Simulation summary

SrLu2F8 (C2/m) by DFT-PBEsol -> ΔEf -4.0 eV per atom
Cu2CdSiSSe3 (Cm), (010) surface, 11.9 Å film by DFT-HSE06 -> E_vac − E_VBM 6.2 eV
Hf3FeCo2 (P-3m1) by r2SCAN+rVV10 -> DOS near EF (about ±0.4 eV) 0.441 states/eV per atom, spin polarization P close to the Fermi level 50.93 %, largest on-site spin moment 1.343 Bohr magnetons
Y3Ag2Ga (P4/mmm) by DFT-PBEsol -> DOS near EF (about ±0.4 eV) 0.770 states/eV per atom
RbCl3 (P-1), (100) surface, 5.5 Å film by DFT (LDA) (remark: doubtful: it includes the strain energy of another functional's geometry) -> γ_surf 0.1 J m-2
RuIr2Co (Cm) by PET-OMat-S (machine-learned potential) -> volume 14 Å3/atom
Ga4As2PBi (P-42m) by DFT-HSE06 -> ΔEf -0.3 eV per atom
CaYPt2 (P4/mmm), neutral Ca vacancy, 32-atom cell by r2SCAN+SOC -> DOS near EF (about ±0.4 eV) 0.394 states/eV per atom
Mg2RhCoSb2 (C2/c), Fe substituting for Rh, 1 in 4 by PBEsol+DMFT -> largest lasting magnetic moment of any d shell in the paramagnetic regime 1.448 Bohr magnetons, maximum instantaneous local moment of a d shell 2.074 Bohr magnetons
CdHg2Te3 (Pmm2), neutral mercury monovacancy (site 3 of 3), 24-atom host supercell, chemical potentials taken from the elemental phases by DFT (LDA) (remark: doubtful: it includes the strain energy of another functional's geometry) -> energy of formation 2.1 eV
AlB2N3 (Pm), neutral interstitial nitrogen, 48 atoms/cell by DSH (remark: doubtful) -> calculated width of the largest electronic gap close to EF 3.817 eV
BaPd5Ga2(100) slab (Immm), 9.9 Å thick by WC -> calculated band gap 0.0 eV
ScAsO3 (R3m), tin atom occupying an arsenic lattice site, 1 in every 7 substituted by LAK -> calculated width of the largest electronic gap close to EF 2.896 eV, calculated E_LUMO − E_HOMO 1.361 eV
Sn3Ge3Si (Cm), neutral germanium on the silicon site (site 1 of 2), 42 atoms/cell by DFT-PBEsol -> DOS near EF (about ±0.4 eV) 0.116 states/eV per atom
InAl2NP2 (Imm2), neutral indium monovacancy, 30 atoms/cell by r2SCAN+D3(BJ) -> total spin magnetic moment of the cell 1 Bohr magnetons, largest on-site spin moment 0.314 Bohr magnetons
Fe2Zr3Si4, film with its surfaces parallel to the (010) planes, slab thickness of about 8 Å, indexed in the ordered cell, Fe atoms nearest the surface replaced with Co by DFT-HSE06 -> calculated band gap 0.0 eV